When AgAuS [Cmcm] (+0.75% biaxial strain in the (001) plane) is calculated with DFT (PBEsol), the length of lattice vector a is 4.495 Å, the cell length b is 7.228 Å, the c-axis lattice parameter is 7.377 Å, the density ρ is 9.337 g/cm3, the nearest-neighbor distance averaged over all atoms is 2.391 Å and the shortest Ag–neighbor distance in the first coordination shell is 2.415 Å. In experiments on unstrained AgAuS (petrovskaite), the density is 9.44 g/cm³ (X-ray density).

We ran MACE-MPA-0 (machine-learned potential) on Mg2TiGeO6 [R3] and found that its C44 is 69.95 GPa, its polycrystalline Poisson's ratio ν (Hill average) is 0.278, its polycrystalline longitudinal elastic wave velocity v_l is 7.932 km s⁻¹, its aggregate shear-wave velocity V_S is 4.401 km s⁻¹ and its θ_D^el is 669.6 K.

When ScAlO3 [R3c] is calculated with DFT (PBE), the ΔH_f is -3.2 eV atom⁻¹.

We ran r2SCAN+rVV10 on SiO2 [P6422] (-1.6% biaxial strain in the (0001) plane) (remark: doubtful) and found that its directional harmonic mean hole mass ⟨1/m_h*⟩⁻¹ is 2.207 m₀.

We ran PET-OMAD-S (machine-learned potential) on a 2D form of lead(II) oxide (PbO) (+2.4% uniaxial strain in its plane, at right angles to a shortest lattice vector) and found that its energy relative to the unstrained structure is 0.919 meV/atom and its 2D uniaxial stress σ (positive in tension) is 0.368 N/m.

When Ni9GaAl2 [P4/mmm] (+3% uniaxial strain along [100]) is calculated with SevenNet-l3i5 (machine-learned potential), the mean atomic volume is 11 Å³/atom.

We ran DFT (PBE) on GaInAsBi [R3m] and found that its mean atomic volume is 31 Å³/atom.

We ran DFT-LDA on ScTaInC [P3m1] (P3m1 order with 33% unlike pairs) and found that its density of electronic states g(E) within roughly 0.4 eV on either side of the Fermi level is 0.355 states/eV per atom.